Q: What does HSE06 give for a (21-30)-oriented surface of 6H-zinc(II) selenide (terminated by ZnSe over ZnSe, from the bulk band edges)?
A: The electron affinity (EA) is 3.95 eV.
Experimentally, ZnSe (cubic, F-43m) has an electron affinity of 4.09 eV.

Task: estimate the r2SCAN+rVV10 with HSE06 band edges result for Pb on Tl's site in Tl3BSe3 (space group P21/m) (site 4f at 0.27 0.56 0.67, in the growth that favours it most).
Answer: formation energy with the Fermi level at midgap 0.75 eV

Task: estimate the r2SCAN with HSE06 band edges result for Bi vacancy in α-Bi2O3 (space group P21/c) (site 4e at 0.02 0.18 0.36, in the growth that favours it most) (remark: further charges may be stable).
Answer: defect formation energy ΔH_D,q (q = -3, E_F = E_V) 6.25 eV

Task: estimate the r²SCAN result for the point defect V_O⁰ in calcium hexaborate (CaB₆O₁₀) (space group P2₁/c) (site 4e at 0.37 0.64 0.4, O-rich).
Answer: energy of formation 5.77 eV

Task: estimate the r²SCAN result for a (100)-oriented surface of Sm₉Ga₄ (space group I4/m) (terminated by Sm over SmGa and, on the other side, terminated by Sm over Sm and SmGa).
Answer: average surface formation energy 1.08 J/m² and mean surface stress (f_xx + f_yy)/2 (tension positive) 1.0 N/m

Q: What does r²SCAN give for Al on Sc's site next to a vacancy of Sc in cubic Sc2O3 (space group Ia-3) (remark: the host may rearrange around Al_Sc–v_Sc(+1); the host may rearrange around v_Sc(+1))?
A: The binding energy E_b (positive = bound) for Al_Sc⁰ + V_Sc¹⁺ ⇌ (Al_Sc–V_Sc)¹⁺ is 0.49 eV.

Q: What does r²SCAN give for the (201) surface of SnWO4 (space group P213) (ending in O over O, Sn (out of SnO), O (out of SnO) and SnW)?
A: The Δz of surface O (positive away from the slab center) is -0.08 Å.

Task: estimate the r²SCAN result for a (201)-oriented surface of Sc₄As₃Se (space group Cmmm) (terminated by Sc₄As₃Se over Sc₄As₃Se).
Answer: WF 3.66 eV